| crystal | symmetry | functional | result |
|---|---|---|---|
| SrFe2F6 | C2/m | r2SCAN+U | nearest neighbours (Fe–F) 2.01 Å; nearest neighbours (Sr–F) 2.43 Å |
| YAg2Si2 | I4/mmm | r2SCAN meta-GGA | nearest neighbours (Si–Si) 2.28 Å; nearest neighbours (Ag–Si) 2.58 Å; nearest neighbours (Y–Si) 3.14 Å |
| Zr2V3Fe | R-3m | r2SCAN meta-GGA | nearest neighbours (V–Fe) 2.52 Å; nearest neighbours (Zr–V) 2.93 Å |
| Ti5Cr | Cmmm | r2SCAN meta-GGA | nearest neighbours (Ti–Cr) 2.77 Å; nearest neighbours (Ti–Ti) 2.79 Å |